Ru7B3(10-10)/Ba4As2O(001) junction | r2SCAN+rVV10 | minimum distance across the interface d_min 2.40 Å | interface dipole barrier 2.38 eV
LuS(100)/NaErS2(10-14) junction | r2SCAN+rVV10 | minimum distance across the interface d_min 2.77 Å | interface dipole barrier -0.371 eV